DFT results

At the rev-vdW-DF2//r2SCAN+rVV10 level, the reaction SiMe3(NMe2) → SiMe3* + NMe2* (SiMe3(NMe2) = (dimethylamino)trimethylsilane) on adsorbate-free amorphous Al2O3 (1.11 nm² supercell) (remark: not checked against measurements; one patch of a glass that a learned potential made) shows a reaction energy (from the separated reactants to the adsorbed products) of -1.97 eV.
At the r2SCAN+rVV10//rev-vdW-DF2 level, the reaction IrF2* → IrF* + F* on Ir(211) (remark: this method puts whole depositions too far uphill) shows a reaction energy (each species adsorbed separately) of -0.77 eV.
According to r2SCAN+rVV10//rev-vdW-DF2, AlHF2* dissociation to AlF2* + H* on the NiAl(110) surface exposing both Al and Ni (remark: this method puts whole depositions too far uphill) has a reaction energy (each species adsorbed separately) of -0.13 eV.
According to r2SCAN+rVV10//rev-vdW-DF2, the reaction RuCl2(CO)3* + B* → RuCl(CO)3* + BCl* on Ru(0001) (remark: this method puts whole depositions too far uphill) has a reaction energy (each species adsorbed separately) of -0.49 eV.
At the RPBE//rev-vdW-DF2 level, the surface reaction SiHOCH(CH2N(CH3)2)(CH3)(ads) → SiOCH(CH2N(CH3)2)(CH3)(ads) + H(ads) on NiSi(111) (Ni/Si termination) (remark: not checked against measurements; the surface itself rearranges) shows a reaction energy (each species adsorbed separately) of -1.30 eV.
At the optB88-vdW//rev-vdW-DF2 level, AlH(N(CH3)3)* decomposition to AlH* and N(CH3)3* over Rh(111) (remark: this method puts whole depositions too far uphill) shows a reaction energy (each species adsorbed separately) of 0.32 eV.
At the optB88-vdW//rev-vdW-DF2 level, *CH2C + *O → *CHC + *OH on Mo(321) (remark: not checked against measurements) shows a reaction energy (each species adsorbed separately) of 0.08 eV.
At the RPBE//rev-vdW-DF2 level, the decomposition step of surface-bound cyclic CCHCHCHCH to cyclic CCCHCHCH plus adsorbed H on Al/Sc-terminated Al3Sc(111) (remark: not checked against measurements) shows a reaction energy (each species adsorbed separately) of 0.02 eV.
According to HSE06-D3(BJ)//r2SCAN+rVV10, the reaction [C6H6N]* + MoO2Cl2 → Cl* + [C6H6N]MoO2Cl at a full inhibitor layer of aniline (bound by aniline + OH* → C6H6N* + H2O; 2.7 per nm²) on amorphous TiO2 with 4.1×10¹⁴ OH/cm² (1.46 nm² supercell) (remark: not checked against measurements; one patch of a glass that a learned potential made) has a reaction energy (from the separated reactants to the adsorbed products) of -1.35 eV and a reaction energy (from the separated reactants to the separated products) of 0.00 eV.
According to r2SCAN+rVV10, the reaction [C2H5S]* + Hf(NMe2)4 → NMe2* + [C2H5S]Hf(NMe2)3 (Hf(NMe2)4 = tetrakis(dimethylamido)hafnium) at a full inhibitor layer of diethyl sulfide (bound by Et2S → C2H5S* + C2H5*; 2.7 per nm²) on clean (110) surface of tungsten (1.48 nm² supercell) (remark: not checked against measurements) has a reaction energy (from the separated reactants to the adsorbed products) of 1.38 eV and a reaction energy (from the separated reactants to the separated products) of 2.20 eV.
At the RPBE//rev-vdW-DF2 level, the reaction Al(Cp)* → Al* + (Cp)* on Al-terminated RuAl(100) (remark: this method puts whole depositions too far uphill) shows a reaction energy (each species adsorbed separately) of -0.09 eV.
According to HSE06-D3(BJ)//r2SCAN+rVV10, the reaction O-H* + HfCl4 → O-HfCl3* + HCl at a full inhibitor layer of acetic acid (bound by AcOH + OH* → C2H3O2* + H2O; 3.9 per nm²), less one molecule per cell, on amorphous Ta2O5 with 4.7 OH per nm² (1.27 nm² cell) (remark: not checked against measurements; one patch of a glass that a learned potential made; other bonds change too; the slab has a lower form) has a reaction energy (from the separated reactants to the adsorbed products) of -2.08 eV and a reaction energy (from the separated reactants to the separated products) of -1.59 eV.
At the rev-vdW-DF2//r2SCAN+rVV10 level, the reaction N-H* + Ru(tmm)(CO)3 → N-Ru(CO)3(tmm·H)* (Ru(tmm)(CO)3 = tricarbonyl(trimethylenemethane)ruthenium) at a full inhibitor layer of benzoic acid (bound by PhCOOH + NH2* → C7H5O2* + NH3; 4.3 per nm²), less one molecule per cell, on amorphous Si3N4 surface with 4.3 NH2 nm⁻² and 4.3 NH nm⁻² (1.16 nm² supercell) (remark: not checked against measurements; its edge-sharing tetrahedra may be unusually reactive; one patch of a glass that a learned potential made; the slab has a lower form) shows a reaction energy (from the separated reactants to the adsorbed products) of 1.95 eV.
At the rev-vdW-DF2 level, the decomposition of adsorbed MoOI2 to adsorbed MoOI and adsorbed I on the silicon-terminated (10-11) face of hexagonal MoSi2 (remark: this method puts whole depositions too far uphill; the surface itself rearranges) shows a reaction energy (each species adsorbed separately) of -0.07 eV.
At the r2SCAN+rVV10//rev-vdW-DF2 level, Al(CH3)2Cl_ads → Al(CH3)2_ads + Cl_ads on aluminum-terminated Al3Ti(110) (remark: this method puts whole depositions too far uphill; an adsorbate has partly split) shows a reaction energy (each species adsorbed separately) of -0.10 eV.
At the r2SCAN+rVV10 level, the reaction Ru(cymene)(chd) → C16H21Ru* + H* (by C-H scission; Ru(cymene)(chd) = (1,3-cyclohexadiene)(p-cymene)ruthenium) on bare C54-TiSi2(001) slab (1.57 nm² supercell) (remark: not checked against measurements; the slab has a lower form) shows a reaction energy (from the separated reactants to the adsorbed products) of -3.31 eV.
At the r2SCAN+rVV10//rev-vdW-DF2 level, the elementary step Ir(CH3)F5* → IrF5* + CH3* on IrAl(110) with mixed Al/Ir termination (remark: this method puts whole depositions too far uphill) shows a reaction energy (each species adsorbed separately) of -1.13 eV.
At the HSE06-D3(BJ)//r2SCAN+rVV10 level, the etch step H(g) → H (on its neighbour Si), with the surface's Ge-Si parted (the first reaction of H• near the Ge-Si back bond of (*Si)2(*SiH)GeH) on Si0.5Ge0.5(100)(2×1) with one H per dimer atom (at a site where one Si atom starts bonded to Si at 2.35, Ge at 2.38, Ge at 2.40, Ge at 2.41 Å, 1.22 nm² cell) (remark: not checked against measurements; one random arrangement of the alloy) shows a reaction energy (from the separated reactants to the product) of -1.07 eV.
At the optB88-vdW//r2SCAN+rVV10 level, the reaction BuPO3H2 → C4H10O3P* + H* (by C-H scission; BuPO3H2 = butylphosphonic acid) on bare Pt(111) (1.07 nm² cell) (remark: not checked against measurements; its electronic state is in doubt) shows a reaction energy (from the separated reactants to the adsorbed products) of -1.18 eV.
According to RPBE//rev-vdW-DF2, the decomposition of surface-bound CH3C(N)CHO to surface-bound CH3C(N)CO and hydrogen adatom on Cu(111) (remark: not checked against measurements) has a reaction energy (each species adsorbed separately) of 0.71 eV.
According to RPBE//rev-vdW-DF2, the reaction Pt(CH3)3(Cp)* + H* → Pt(CH3)3* + CpH* on Si-terminated PtSi(011) (axes b < a < c) (remark: this method puts whole depositions too far uphill) has a reaction energy (each species adsorbed separately) of -1.82 eV.
At the rev-vdW-DF2 level, TiCpCl3 dechlorination (TiCpCl3* + AlCl2* → TiCpCl2* + AlCl3*) on the Al termination of γ-TiAl(110) (remark: this method puts whole depositions too far uphill) shows a reaction energy (each species adsorbed separately) of -1.02 eV.
At the RPBE//rev-vdW-DF2 level, the reaction iPr-dad* → CH3CH(CH3)NCHCHNC(CH3)CH3* + H* on Al/Co-terminated CoAl(110) (iPr-dad: 1,4-diisopropyl-1,4-diazabutadiene) (remark: not checked against measurements) shows a reaction energy (each species adsorbed separately) of 0.03 eV.
At the r2SCAN on r2SCAN+rVV10 geometries level, the reaction Hf-O + HF → Hf-F + H-O of one molecule with one Hf-O bond in Hf2Si2O5N2 (amorphous) (at one 1.89 Å bond picked as typical, with the attacked Hf bonded to 3 O and 2 N, and the leaving O to 1 Si and 1 Hf at an angle of 157° to the bond) (remark: the same calculation in r2SCAN+rVV10 missed its lab check on reaction energies; a learned potential made the glass; the search is unsure in glasses with a metal; the attacked bond doesn't fully break) shows a reaction energy (from the free gas and the empty glass, negative if favourable) of -0.15 eV.
According to optB88-vdW//r2SCAN+rVV10, the reaction O-H* + AlCl3 → O-AlCl2* + HCl on methylated amorphous SiO2 (a model of SiOCH), with 2.8 Si-CH3 and 1.4 OH per nm² (1.45 nm² cell) (remark: not checked against measurements; one patch of a glass that a learned potential made; the slab may have a lower form) has a reaction energy (from the separated reactants to the adsorbed products) of -0.85 eV, a reaction energy (from the separated reactants to the separated products) of -0.36 eV and a desorption energy of the gaseous product of 0.49 eV.
At the rev-vdW-DF2//r2SCAN+rVV10 level, the reaction Si-H* + B2H6 → Si-B2H5* + H2 on hydrogen-terminated silicon (110) surface with one H atom on each topmost Si (1.25 nm² supercell) (remark: not checked against measurements; the gaseous product is hardly bound there) shows a reaction energy (from the separated reactants to the adsorbed products) of 1.05 eV.
According to RPBE//rev-vdW-DF2, the surface reaction NH* → H* + N* on the Si-terminated MnP-type RhSi(011) surface (axes b < a < c) (remark: not checked against measurements) has a reaction energy (each species adsorbed separately) of 0.57 eV.
According to optB88-vdW//rev-vdW-DF2, C2H2(a) → 2 CH(a) over the Si/Ti-terminated Ti5Si3(0001) facet (remark: not checked against measurements; the program warned about an electronic state) has a reaction energy (each species adsorbed separately) of 0.41 eV.
According to rev-vdW-DF2//r2SCAN+rVV10, the reaction Mg (adatom) + Ga (top layer) → Mg (top layer) + Ga (adatom) (an adatom's exchange into the top layer) on clean GaN(10-10) surface (1.32 nm² surface cell) (remark: not checked against measurements) has a reaction energy of -0.99 eV.
According to r2SCAN+rVV10//rev-vdW-DF2, the TaN(10-11) surface reaction Ta(NH2)Br* → Ta(NH)Br* + H* (ε phase, N-terminated slab) (remark: this method puts whole depositions too far uphill) has a reaction energy (each species adsorbed separately) of -1.08 eV.
At the rev-vdW-DF2 level, the decomposition of surface-bound CH2CC to surface-bound CHCC and hydrogen adatom on Ni(111) (remark: not checked against measurements) shows a reaction energy (each species adsorbed separately) of 0.17 eV.
According to ωB97M-V//r2SCAN+rVV10, the reaction O-H* + SiHCl3 → O-SiHCl2* + HCl on NH2/OH/NH-terminated amorphous Si2N2O (1.7, 3.4 and 3.4 groups/nm², respectively) (1.18 nm² supercell) (remark: not checked against measurements; its edge-sharing tetrahedra may be unusually reactive; one patch of a glass that a learned potential made; the adsorbed by-product has given its proton to another atom; the slab has a lower form) has a reaction energy (from the separated reactants to the adsorbed products) of -1.33 eV and a desorption energy of the gaseous product of 0.71 eV.